Within r2SCAN meta-GGA, Ag5In2 (C2/c) is found to have a field gradient Vzz (In) of -4.93 ×10²¹ V/m², a field gradient's asymmetry (In) of 0.23, a quadrupole coupling size (In) of 92.1 MHz and a highest NQR line (In) of 15.3 MHz.

Within r2SCAN meta-GGA, SrPt2SnSb (P2_1/m) is found to have a permittivity at 633 nm (ε1) of -8.0 and a permittivity at 633 nm (ε2) of 15.

Pu3SnC (Pm-3m) was studied in r2SCAN meta-GGA, where its states at the Fermi level equals 1.11 per eV per atom.

Within r2SCAN+rVV10, Rb2TlPuCl6 (P2_1/c) is found to have an energy of formation of -2.17 eV/atom.

Within r2SCAN+rVV10, K3Ge2I7 (I4/mmm) is found to have an energy above hull of 61 meV/atom, a cohesive energy of 2.70 eV/atom, a density of 3.89 g/cm³ and a formation energy with spin-orbit coupling of -0.929 eV/atom.

Within r2SCAN+rVV10, C10H10ClNO4 (P21/m) is found to have a mean Bader basin volume (C) of 9.4 Å³, a mean Bader basin volume (H) of 4.2 Å³, a mean Bader basin volume (O) of 16.4 Å³, a mean Bader basin volume (N) of 12.3 Å³ and a mean Bader basin volume (Cl) of 30.6 Å³.

SrInAlTe4 (P4/nbm) was studied in r2SCAN + SOC, where its valence spin splitting equals 0.00 meV, its valence spin splitting coefficient α equals 0.00 eV Å, its conduction spin splitting equals 0.00 meV and its conduction spin splitting coefficient α equals 0.00 eV Å.

Ta2MoB6 (P6/mmm) was studied in r2SCAN meta-GGA, where its net moment equals 0.00 μB/atom.

Within r2SCAN meta-GGA, HfTcFeSb (F-43m) is found to have a volume of 15.7 Å³/atom.

RhAuBi3 (P2_1/c) was studied in r2SCAN+rVV10, where its volume equals 25.6 Å³/atom.

Ba2GaHP4O14 (P-1) was studied in r2SCAN meta-GGA, where its gap slope with pressure equals 85.2 meV/GPa, its computed gap slope with log volume equals -5.31 eV, its computed least direct gap slope with log volume equals -6.25 eV and its hydrostatic bulk modulus equals 62.3 GPa.

Within r2SCAN meta-GGA, La5IrGe2 (Pnma) is found to have a field gradient Vzz (Ge) of -3.52 ×10²¹ V/m², a field gradient's asymmetry (Ge) of 0.90, a quadrupole coupling size (Ge) of 16.7 MHz and a highest NQR line (Ge) of 2.59 MHz.

IrZn3 (I4/mmm) was studied in r2SCAN meta-GGA, where its reflectance (450 nm) equals 41 %, its reflectance (550 nm) equals 41 %, its reflectance (633 nm) equals 45 % and its reflectance (650 nm) equals 47 %.

Sr2GdRuO6 (I4/m) was studied in r2SCAN meta-GGA, where its density equals 6.31 g/cm³.

Within r2SCAN shifted to the HSE06 gap, Cs3LiP2O7 (C222_1) is found to have an onset of direct absorption at 1 per μm of 7.17 eV, a computed onset above band gap of 0.69 eV, an onset of direct absorption at 10 per μm of 8.07 eV, a direct absorption at 589 nm of 0.00 per μm and an efficiency of an ideal solar cell 0.5 μm thick by direct absorption of 0.0 %.

La3Al2Sn4 (C2/m) was studied in r2SCAN meta-GGA, where its states at the Fermi level equals 0.49 per eV per atom.